Computed values

Crystal	System	Functional	Remark	ΔE_rxn (species adsorbed separately) [eV]
the reaction AlH(CH3)2* → AlH(CH3)* + CH3* on Al-terminated γ-TiAl(110) precovered with 4.4 N(CH3)2 per nm²	1.37 nm² cell	r2SCAN+rVV10//rev-vdW-DF2	this method puts whole depositions too far uphill; the layer rearranges into a higher form than its reference, and a lower one may exist; an adsorbed state may be short-lived; the slab's lower magnetic state isn't used	-0.88
the reaction cyclo[CH2CH2CHCHCH2CHCHCH]* + O* → cyclo[CCH2CH2CHCHCHCH2CH]* + OH* on Ir(100)	-	optB88-vdW//rev-vdW-DF2	not checked against measurements	-0.12
reaction Al(N(CH3)2)(Cp)* → Al(N(CH3)2)* + (Cp)* on Al-terminated D023-ZrAl3(110)	-	optB88-vdW//rev-vdW-DF2	this method puts whole depositions too far uphill	0.43
the reaction NiCl2* + H* → NiCl* + HCl* on Si-terminated NiSi2(111) precovered with 7.8 H per nm²	1.15 nm² cell	rev-vdW-DF2	this method puts whole depositions too far uphill; the layer rearranges into a higher form than its reference, and a lower one may exist; it may split as it lands; an adsorbed state may be short-lived	0.24